First-principles data

Crystal, Method, Remark, Sb_Ir–V_Ir pair migration barrier along [001] [eV], Sb_Ir–V_Ir pair migration barrier along [1-20] [eV], "Em(Sb_i) along [001], interstitial or interstitialcy [eV]", "Em(Sb_i) along [1-20], interstitial or interstitialcy [eV]"
Sb grain-boundary diffusion in fcc Ir along the Σ5 (210)[001] symmetric tilt boundary, RPBE, the same calculation in r2SCAN missed its lab check, 2.17, 2.47, 1.20, 1.94